First-principles data

| Formula | Space group | Case | Theory | Remark | Result |
|---|---|---|---|---|---|
| Hf$_2$SSe$_3$ | - | tellurium on the selenium site (site 1 of 3) in a sheet, 1 in every 18 substituted | HLE17 | - | EA 6.25 eV |
| Ga$_5$Al$_3$P$_2$As$_6$ | Pm | neutral phosphorus-on-aluminum antisite (site 3 of 3), pure-element reservoirs, 32-atom supercell | GGA-PBEsol | doubtful | ΔE$_f$ 2.46 eV |
| Ba3NiO4 | R-3c | As substituting for O (next to 1 Ni), 1 in 16 | HSE | - | lattice constant a 7.940 Å; c-axis length 17.03 Å; average nearest-neighbor distance at the doped site 2.124 Å; change in average atomic volume 4.804 % |
| Mg$_3$SeTe$_2$ | Cc | - | LAK | - | computed energy gap 3.24 eV |
| Sr2AlGeP | P21/m | (010) surface, 12.7 Å film | r²SCAN | - | EA 2.85 eV |
| Hg$_3$Zn$_2$SeTe$_4$ | Imm2 | - | N12 | - | computed E$_{gap}$ (HOMO-LUMO) 0.033 eV |
| Pt$_2$Ag$_3$(001) slab | I4/mmm | 10.3 Å thick film | r²SCAN | - | WF 4.48 eV |
| CdHgZn$_2$Se$_4$ | Cm | - | vdW-DF | - | computed energy gap 0.42 eV |
| Fe$_2$Co$_2$Pd(101) slab | I4/mmm | 10.9 Å thick film | PBEsol+DMFT | - | maximum dynamically screened moment of a d shell in the paramagnetic state 2.734 μB; largest unscreened (instantaneous) d-shell local moment 2.894 μB |
| Nb$_2$Mo$_3$Si$_{10}$(001) slab | Fmmm | 11.4 Å thick film | r2SCAN+SOC | - | WF 3.73 eV |
| Mg$_9$GaSn$_2$ | P4/mmm | zinc on the tin site, 1 in every 8 substituted | PET-MAD-S 1.6 (machine-learned potential) | - | energy of substitution 0.65 eV |
| V2Pd5Au | I4/mmm | - | r²SCAN | not the ground state | net spin moment 0.45 μB/atom |
| In$_5$N$_2$As$_2$Sb(11-20) slab | R3m | 4.0 Å thick film | GGA-PBEsol | - | EA 3.84 eV |
| Y$_2$SnC(11-20) slab | R-3m | 5.4 Å thick film | SOGGA | - | DOS within ~0.2 eV of E$_F$ 0.595 states/eV per atom |
| LaRuIrP$_2$(100) slab | P4/nmm | 4.2 Å thick film | vdW-DF-C09 | - | WF 3.61 eV |
| Zn$_2$HfO$_4$ | Pbam | tantalum on the hafnium site, 1 in every 4 substituted | GGA-PBEsol | doubtful: the moment doesn't fit the electron count, so bands are partly filled on this k-mesh | total magnetic moment per cell 0.558 μB; maximum local spin moment 0.400 μB |